Calculated properties

r2SCAN-D4//ωB97X-D3(BJ) predicts that gaseous Hf(NHtBu)(OMe)3 (name: (tert-butylamido)trimethoxohafnium) (remark: not checked against measurements; the ion is at best metastable) has an adiabatic electron affinity of -0.46 eV and a vertical detachment energy of the anion of 0.45 eV.
ωB97M-V//ωB97X-D3(BJ) gives gaseous Co(thf) (name: (tetrahydrofuran)cobalt) (remark: not checked against measurements) an adiabatic electron affinity for forming the anion as weakly bound fragments of 0.51 eV.
ωB97M-V//ωB97X-D3(BJ) predicts that gaseous ScCl(NiPr2) (name: chloro(diisopropylamido)scandium) (remark: not checked against measurements) has an adiabatic EA with rearrangement of the anion of 0.79 eV.
B2GP-PLYP-D3(BJ)//ωB97X-D3(BJ) predicts that gaseous MgCp(OtBu) (name: (tert-butoxo)(cyclopentadienyl)magnesium) (remark: not checked against measurements; the ion is at best metastable) has an adiabatic electron affinity of 0.02 eV and a vertical detachment energy of the anion of 0.79 eV.
ωB97M-V//ωB97X-D3(BJ) gives gaseous NbF4(NCMe) (name: (acetonitrile)tetrafluoroniobium) (remark: not checked against measurements) an adiabatic EA with rearrangement of the anion of 2.12 eV.
B2GP-PLYP-D3(BJ)//ωB97X-D3(BJ) predicts that gaseous MoCp2 (name: bis(cyclopentadienyl)molybdenum) (remark: this method's mean absolute error is over its lab check's limit) has an adiabatic electron affinity of 0.76 eV.
CCSD(T)//ωB97X-D3(BJ) gives gaseous Mg(OAc)2 (name: bis(acetato)magnesium) (remark: not checked against measurements; the ion is at best metastable) an adiabatic electron affinity of -0.11 eV and a vertical detachment energy of the anion of 0.79 eV.
ωB97M-V//ωB97X-D3(BJ) gives gaseous CrO2(OEt) (name: ethoxodioxochromium) (remark: not checked against measurements) an adiabatic electron affinity of 2.68 eV.
ωB97M-V//ωB97X-D3(BJ) predicts that gaseous TaCl3(hfac) (name: trichloro(hexafluoroacetylacetonato)tantalum) (remark: not checked against measurements) has an adiabatic electron affinity of 2.87 eV.
CCSD(T)//ωB97X-D3(BJ) predicts that gaseous In(NMe3) (name: (trimethylamine)indium) (remark: not checked against measurements) has an adiabatic electron affinity for forming the anion as weakly bound fragments of 0.04 eV and a vertical electron detachment energy of the weakly bound anionic fragment complex of 0.40 eV.
B2GP-PLYP-D3(BJ)//ωB97X-D3(BJ) predicts that gaseous Hf(NMe2)3(OAc) (name: (acetato)tris(dimethylamido)hafnium) (remark: not checked against measurements; the ion is at best metastable) has an adiabatic electron affinity of -0.25 eV and a vertical detachment energy of the anion of 1.34 eV.
r2SCAN-D4//ωB97X-D3(BJ) gives gaseous MoCl(NCMe)2 (name: bis(acetonitrile)chloromolybdenum) (remark: not checked against measurements; the ion may have a lower form) an adiabatic electron affinity of 1.34 eV.
B2GP-PLYP-D3(BJ)//ωB97X-D3(BJ) predicts that gaseous Ni(CO) (name: carbonylnickel) (remark: this method's mean absolute error is over its lab check's limit) has an adiabatic electron affinity of 0.69 eV.
ωB97M-V//ωB97X-D3(BJ) predicts that gaseous GeMe2(dmp) (name: (3-dimethylaminopropyl)dimethylgermanium) (remark: not checked against measurements) has an adiabatic electron affinity of 1.27 eV.
ωB97M-V//ωB97X-D3(BJ) predicts that gaseous HfH2 (name: hafnium dihydride) (remark: spin-contaminated) has an adiabatic electron affinity of 0.54 eV.
B2GP-PLYP-D3(BJ)//ωB97X-D3(BJ) predicts that gaseous Zr(OMe)4(PH3) (name: tetramethoxo(phosphine)zirconium) (remark: not checked against measurements; the ion is at best metastable) has an adiabatic electron affinity of -0.46 eV and a vertical detachment energy of the anion of 0.66 eV.
ωB97M-V//ωB97X-D3(BJ) gives gaseous SbH(NiPr2) (name: (diisopropylamido)hydridoantimony) (remark: not checked against measurements) an adiabatic electron affinity of 1.13 eV.
ωB97M-V//ωB97X-D3(BJ) predicts that gaseous Mg(hfac) (name: (hexafluoroacetylacetonato)magnesium) (remark: not checked against measurements; a ground state's spin is unsure) has an adiabatic electron affinity of 1.76 eV.
ωB97M-V//ωB97X-D3(BJ) predicts that gaseous Ti(C5Me5)H2 (name: dihydrido(pentamethylcyclopentadienyl)titanium) (remark: not checked against measurements) has an adiabatic electron affinity of 0.82 eV.
PBE0-D3(BJ)//ωB97X-D3(BJ) gives gaseous CoCp(CO)(N2) (name: carbonyl(cyclopentadienyl)(dinitrogen)cobalt) (remark: not checked against measurements; the double hybrid and the other functionals disagree; a ground state's spin is unsure; another form is lower in this method) an adiabatic electron affinity for forming the anion as weakly bound fragments of 0.66 eV.
ωB97M-V//ωB97X-D3(BJ) predicts that gaseous Cr(C2H4)(CO)5 (name: pentacarbonyl(ethylene)chromium) (remark: not checked against measurements) has an adiabatic electron affinity for forming the anion as weakly bound fragments of 0.86 eV and a vertical electron detachment energy of the weakly bound anionic fragment complex of 2.27 eV.
PBE0-D3(BJ)//ωB97X-D3(BJ) gives gaseous MnCp(CO)2(CNMe) (name: dicarbonyl(cyclopentadienyl)(methyl isocyanide)manganese) (remark: not checked against measurements; the ion is at best metastable; a dipole-bound anion wouldn't show in this basis) an adiabatic electron affinity of -0.05 eV.
CCSD(T)//ωB97X-D3(BJ) predicts that gaseous ZnCpMe (name: (cyclopentadienyl)(methyl)zinc) (remark: not checked against measurements; the ion is at best metastable) has an adiabatic EA with rearrangement of the anion of -0.33 eV and a vertical photodetachment energy of the anion in its rearranged form of 0.88 eV.
PBE0-D3(BJ)//ωB97X-D3(BJ) gives gaseous W(CO)5(PMe3) (name: pentacarbonyl(trimethylphosphine)tungsten) (remark: not checked against measurements; more diffuse functions might bind the anion more) an adiabatic electron affinity of 0.32 eV and a vertical detachment energy of the anion of 0.38 eV.